{"compound": "wurtzite SiGe", "space_group": "P63mc", "method": "WC", "calculated Eg^dir [eV]": 0.358}
{"compound": "ordered LiTa0.5Nb0.5O3", "space_group": "R-3, No. 148", "system": "(10-10) biaxial strain, ε = -2%", "method": "HSE06@PBE", "calculated Eg^dir [eV]": 4.826}
{"compound": "Sc2GaN3", "space_group": "P3m1, No. 156", "system": "lattice parameters set to In2GaN3 values", "method": "PBEsol", "calculated Eg^dir [eV]": 2.053}
{"compound": "bridgmanite (MgSiO3)", "space_group": "Pnma", "system": "+1.5% uniaxial strain along [100], other dimensions held", "measured": "unstrained MgSiO3 (enstatite, Pbca): band gap 8.8 eV (300 K, normal-incidence specular reflectance)", "method": "mBJ", "calculated Eg^dir [eV]": 7.054}
{"compound": "SnSSe", "space_group": "R3m", "method": "HSE06@PBE", "calculated Eg^dir [eV]": 1.361}
{"compound": "PbTiO3", "space_group": "Pm-3m, No. 221", "system": "lattice parameters set to PbZrO3 values", "method": "RPBE", "calculated Eg^dir [eV]": 1.765}
{"compound": "InGaAl5As7", "space_group": "Cm, No. 8", "system": "[010] axis strained uniaxially by +1%", "method": "vdW-DF-C09", "calculated Eg^dir [eV]": 1.147}
{"compound": "SnGeSeTe", "space_group": "Pmc21", "method": "HSE03", "calculated Eg^dir [eV]": 0.911}
{"compound": "GaIn2P2As", "space_group": "P3m1, No. 156", "method": "HSE06@PBE", "calculated Eg^dir [eV]": 1.231}
{"compound": "ordered Hf0.25Zr0.25Ti0.5O2", "space_group": "I-4, No. 82", "system": "lattice parameters set to HfZrGe2O8 values", "method": "PW91", "calculated Eg^dir [eV]": 3.423}
{"compound": "InBN2", "space_group": "C2/m, No. 12", "method": "vdW-DF-cx", "remark": "doubtful: the gap is so narrow that the bands may be crossed or inverted", "calculated Eg^dir [eV]": 0.119}
{"compound": "Sr2ZrSnO6", "space_group": "I4/m, No. 87", "method": "PBE0@PBE", "calculated Eg^dir [eV]": 6.785}